Calculated properties

- gas-phase conversion of Rh(acac) into RhH(acac)(SH) by oxidative addition of H2S, acac: acetylacetonate: ωB97X-D3(BJ) (remark: a ground state's spin is unsure) transition-state entropy at 298 K and 1 bar (relative to the separated reactants, triplet path) -142.7 J/(mol K), zero-point contribution to the transition-state enthalpy (relative to the separated reactants, triplet path) -0.4 kJ/mol
- gas-phase ligand transfer Rh(hfacac)(CO)2 + AlH(CH3)2 -> RhH(CO)2 + Al(hfacac)(CH3)2, hfac: hexafluoroacetylacetonate: ωB97X-D3(BJ) entropy of the singlet transition state for step 1 of 2 relative to the separated reactants at 298 K and 1 bar -183.8 J/(mol K), zero-point vibrational energy (ZPVE) of the transition state relative to the separated reactants for singlet step 1 of 2 4.1 kJ/mol
- ligand-exchange reaction (COD)Pt(CH3)2 + SiH2I2 → (COD)Pt(CH3)I + SiH2ICH3 in the gas phase, cod: 1,5-cyclooctadiene: ωB97X-D3(BJ) entropy of the singlet transition state for step 2 of 2 relative to the separated reactants at 298 K and 1 bar -209.9 J/(mol K), zero-point vibrational energy (ZPVE) of the transition state relative to the separated reactants for singlet step 2 of 2 9.1 kJ/mol
- gas-phase ligand exchange between Ti(CH3)Br3 and Al(CH3)3 to form Ti(CH3)2Br2 and Al(CH3)2Br: ωB97X-D3(BJ) entropy of the singlet transition state for step 1 of 2 relative to the separated reactants at 298 K and 1 bar -181.3 J/(mol K), zero-point vibrational energy (ZPVE) of the transition state relative to the separated reactants for singlet step 1 of 2 5.4 kJ/mol
- gas-phase reaction Ru(C2H5)Cp(CO)2 + Si(OH)2(OSiH3)2 → Ru(OSi(OH)(OSiH3)2)Cp(CO)2 + C2H6, second reactant: a molecular model of a geminal silanol; surface modeled: silica: ωB97X-D3(BJ) entropy of the singlet transition state for step 1 of 2 relative to the separated reactants at 298 K and 1 bar -205.8 J/(mol K), zero-point vibrational energy (ZPVE) of the transition state relative to the separated reactants for singlet step 1 of 2 -6.6 kJ/mol
- gas-phase oxidative addition Rh(hfac)(CO) + HCl → RhH(hfac)Cl(CO), hfac = 1,1,1,5,5,5-hexafluoropentane-2,4-dionate, hfac: hexafluoroacetylacetonate: ωB97X-D3(BJ) entropy of the singlet transition state for step 1 of 2 relative to the separated reactants at 298 K and 1 bar -138.2 J/(mol K), zero-point vibrational energy (ZPVE) of the transition state relative to the separated reactants for singlet step 1 of 2 2.4 kJ/mol
- gas-phase protolysis Ru(CH2CHCH2)2(cod) + HI → Ru(CH2CHCH2)(cod)I + CH3CHCH2, cod: 1,5-cyclooctadiene: ωB97X-D3(BJ) entropy of the singlet transition state for step 2 of 2 relative to the separated reactants at 298 K and 1 bar -131.0 J/(mol K), zero-point vibrational energy (ZPVE) of the transition state relative to the separated reactants for singlet step 2 of 2 14.1 kJ/mol
- the gas-phase ligand exchange ReF6 + AlH3 → ReHF5 + AlH2F: ωB97X-D3(BJ) transition-state entropy at 298 K and 1 bar (relative to the separated reactants, doublet path, step 2 of 2) -143.0 J/(mol K), zero-point contribution to the transition-state enthalpy (relative to the separated reactants, doublet path, step 2 of 2) 17.1 kJ/mol
- the gas-phase ligand exchange MoO2Cl2 + BBr3 → MoO2BrCl + BBr2Cl: ωB97X-D3(BJ) entropy of the singlet transition state for step 1 of 2 relative to the separated reactants at 298 K and 1 bar -173.0 J/(mol K), zero-point vibrational energy (ZPVE) of the transition state relative to the separated reactants for singlet step 1 of 2 0.8 kJ/mol
- gas-phase ligand exchange between Co(CH2CHCH2)(CO)3 and TiCl4 to form CoCl(CO)3 and Ti(CH2CHCH2)Cl3: ωB97X-D3(BJ) entropy of the singlet transition state for step 2 of 2 relative to the separated reactants at 298 K and 1 bar -173.2 J/(mol K), zero-point vibrational energy (ZPVE) of the transition state relative to the separated reactants for singlet step 2 of 2 -1.3 kJ/mol
- the gas-phase silylation Ni(dmap)2 + SiH2Cl2 → Ni(SiHCl2)(dmap) + Hdmap, Hdmap: 1-dimethylamino-2-propanol, dmap: 1-dimethylamino-2-propoxide: ωB97X-D3(BJ) (ωB97X-V for some structures) TS entropy for step 1 of 2 at 298 K and 1 bar relative to the separated reactants, triplet path -159.7 J/(mol K), zero-point contribution to the transition-state enthalpy relative to the separated reactants, triplet path, step 1 of 2 -10.2 kJ/mol
- gas-phase ligand exchange MoO2(acac)2 + BCl3 → MoO2(acac)Cl + BCl2OC(CH3)(CHC(CH3)(O)), acac: acetylacetonate: ωB97X-D3(BJ) activation entropy on the singlet pathway, T = 298 K, p = 1 bar, separated-reactant reference -185.7 J/(mol K), zero-point vibrational energy contribution to the TS enthalpy relative to the separated reactants, singlet path 3.8 kJ/mol